DFT (r2SCAN) run on Mn2FePtZn4 intermetallic in Pmmm, #47 finished: net spin moment = 1.23 Bohr magnetons per atom
DFT (PBEsol) run on RuCoNi in I4mm, on the lattice of FeCoNi (remark: doubtful) finished: net spin moment = 0.12 Bohr magnetons per atom
PBE+U run on KLiVF6 (potassium lithium vanadium fluoride) in F-43m, #216 finished: net spin moment = 0.11 Bohr magnetons per atom
hybrid DFT (HSE06) run on InMnO3 (indium manganese oxide) in Pnma, #62 finished: net spin moment = 0.80 Bohr magnetons per atom
DFT (PBEsol) run on MnCu5 in P2/m, +2.25% uniaxial strain along [001] finished: net spin moment = 0.61 Bohr magnetons per atom
DFT (PBE) run on NiPtCu in P3m1 finished: net spin moment = 0.21 Bohr magnetons per atom
HSEsol run on BFO (BiFeO3) in R3c, #161, +2% biaxial strain in the (10-10) plane finished: net spin moment = 1.00 Bohr magnetons per atom [experiment: BiFeO3 (perovskite): saturation moment per atom = 0.01 μB (in a saturating field, 5 K, weak ferromagnetism of canted antiferromagnet, epitaxial film, SQUID magnetometry)]
optB88-vdW run on Sr2TiRuO6 (strontium titanium ruthenium oxide) in I4/m, #87, -3.6% biaxial strain in the (100) plane finished: net spin moment = 0.15 Bohr magnetons per atom
DFT (PBEsol) run on chromium monophosphide (CrP) in P6_3/mmc, #194, started as wurtzite finished: net spin moment = 0.57 Bohr magnetons per atom
DFT (PBE) run on BFN (Ba2FeNbO6) in P4/mmm, #123 finished: net spin moment = 0.43 Bohr magnetons per atom
PBE+U run on LiGdGe2O6 in C2/c finished: net spin moment = 0.70 Bohr magnetons per atom
DFT (r2SCAN) run on Mn2Nb2O7 in Fd-3m finished: net spin moment = 0.00 Bohr magnetons per atom